Simulation summary

r2SCAN predicts that a Zn atom (neighbours O at 1.91, 1.95, 2.05 and 2.22 Å; nearest metal Ga at 2.90 Å) in amorphous indium gallium zinc oxide with an atomic ratio of In:Ga:Zn = 2:1:3 (quenched structure 2, no defects) (remark: not checked against measurements; a learned potential made the glass) has an initial-state Zn 1s binding energy relative to the average for zinc in the defect-free film of 0.80 eV.
r2SCAN gives a Zn atom (bonded to 4 O; 3.60 Å from the defect) at an O vacancy (charge 0; the missing O was bonded to 2 In and 2 Zn; nearest metals Zn at 1.6 Å, Zn at 1.7 Å, In at 1.9 Å, In at 2.6 Å and Ga at 3.4 Å) in amorphous indium gallium zinc oxide with an atomic ratio of In:Ga:Zn = 2:1:2 (remark: not checked against measurements; a learned potential made the glass; with the core hole its sign may differ) an initial-state Zn 1s binding energy relative to the average for zinc in the defect-free film of 0.02 eV and an initial-state ΔBE(Zn 1s) vs. the same atom without the defect of -0.12 eV.
r2SCAN predicts that a Zn atom (bonded to 3 O; 3.57 Å from the defect) at interstitial H (charge +1; as a hydroxyl; nearest metals Ga at 2.4 Å, Ga at 2.5 Å, Zn at 2.8 Å, Zn at 2.9 Å and Zn at 3.3 Å) in Ga-Zn-O in the amorphous phase (Ga:Zn at. ratio 2:1) (remark: not checked against measurements; a learned potential made the glass; includes a lasting rearrangement of the glass; without the cell's charged background, about 0.2 eV higher per unit of positive charge; with the core hole its sign may differ) has an initial-state Zn 1s binding energy relative to the average for zinc in the defect-free film of 0.57 eV and an initial-state ΔBE(Zn 1s) vs. the same atom without the defect of 0.01 eV.
r2SCAN predicts that a Zn atom (bonded to 4 O; 3.42 Å from the defect) at an O vacancy (charge +2; the missing O was bonded to 4 Zn; nearest metals Zn at 2.2 Å, Zn at 2.6 Å, Zn at 3.0 Å, Ga at 3.1 Å and Zn at 3.2 Å) in amorphous Ga-Zn oxide (Ga:Zn = 1:2) (remark: not checked against measurements; a learned potential made the glass; without the cell's charged background, about 0.2 eV higher per unit of positive charge; with the core hole its sign may differ) has an initial-state Zn 1s binding energy relative to the average for zinc in the defect-free film of -0.10 eV and an initial-state ΔBE(Zn 1s) vs. the same atom without the defect of -0.05 eV.
r2SCAN predicts that a Zn atom (bonded to 4 O; 3.84 Å from the defect) at an O vacancy (charge 0; the missing O was bonded to 4 In; nearest metals In at 1.8 Å, In at 2.2 Å, In at 2.3 Å, In at 2.5 Å and In at 3.7 Å) in amorphous indium gallium zinc oxide with an atomic ratio of In:Ga:Zn = 5:1:3 (remark: not checked against measurements; a learned potential made the glass; with the core hole its sign may differ) has an initial-state Zn 1s binding energy relative to the average for zinc in the defect-free film of 0.51 eV and an initial-state ΔBE(Zn 1s) vs. the same atom without the defect of 0.10 eV.
r2SCAN gives a Zn atom (bonded to 4 O; 3.26 Å from the defect) at an O vacancy (charge +2; the missing O was bonded to 1 In, 1 Ga and 1 Zn; nearest metals Ga at 1.9 Å, In at 2.1 Å, Zn at 2.3 Å, Zn at 3.2 Å and Zn at 3.3 Å) in amorphous indium gallium zinc oxide with an atomic ratio of In:Ga:Zn = 1:1:4 (remark: not checked against measurements; a learned potential made the glass; includes a lasting rearrangement of the glass; without the cell's charged background, about 0.2 eV higher per unit of positive charge; with the core hole its sign may differ) an initial-state Zn 1s binding energy relative to the average for zinc in the defect-free film of -0.02 eV and an initial-state ΔBE(Zn 1s) vs. the same atom without the defect of -0.06 eV.
r2SCAN gives a Zn atom (bonded to 4 O; 3.71 Å from the defect) at an O vacancy (charge 0; the missing O was bonded to 4 Zn; nearest metals Zn at 1.7 Å, Zn at 1.9 Å, Zn at 2.1 Å, Zn at 2.8 Å and Zn at 2.9 Å) in In-Zn-O in the amorphous phase (In:Zn at. ratio 1:5) (remark: not checked against measurements; a learned potential made the glass; it may ionize in a larger cell; with the core hole its sign may differ) an initial-state Zn 1s binding energy relative to the average for zinc in the defect-free film of -0.43 eV and an initial-state ΔBE(Zn 1s) vs. the same atom without the defect of -0.01 eV.
r2SCAN gives a Zn atom (bonded to 5 O; to 4 O without the defect; 3.94 Å from the defect) at interstitial H (charge -1; as a hydroxyl; nearest metals In at 2.6 Å, In at 2.6 Å, Ga at 2.7 Å, Ga at 2.8 Å and In at 2.8 Å) in low-density amorphous InGaZnO$_4$ (5.24 g/cm³) (remark: not checked against measurements; a learned potential made the glass; metals trap two of the electrons, and in HSE06 such forms are almost never as stable as charge +1; without the cell's charged background, about 0.2 eV higher per unit of positive charge; with the core hole its sign may differ) an initial-state Zn 1s binding energy relative to the average for zinc in the defect-free film of 0.14 eV and an initial-state ΔBE(Zn 1s) vs. the same atom without the defect of -0.06 eV.